{"compound": "AgTe3", "space_group": "#14", "method": "r2SCAN", "formation energy [eV atom⁻¹]": 0.02}
{"compound": "M-type LuTaO4", "method": "PBE", "calculated minimum direct energy gap [eV]": 4.26}
{"compound": "NiCo2TeO6", "space_group": "R3", "method": "r2SCAN+U", "D_calc [g/cm^3]": 6.21, "energy above the convex hull of competing phases [meV/atom]": -7}
{"compound": "VMoF6", "space_group": "Fm-3m", "method": "r2SCAN+U", "largest site-resolved magnetic moment [Bohr magnetons]": 1.74, "saturation magnetisation μ_0M_s [T]": 0.09, "energy of the lowest non-ferromagnetic order relative to the ferromagnetic state [meV per magnetic atom]": -39}